Compound, Symmetry, System, Method, Mean distance from Be to 3 N neighbours (for the defect's Be) [Å], Net spin moment [μB]
wurtzite GaN, P63mc, "As on N's site next to interstitial Be, charge +2, Cs symmetry", DFT (r2SCAN), 1.707, 0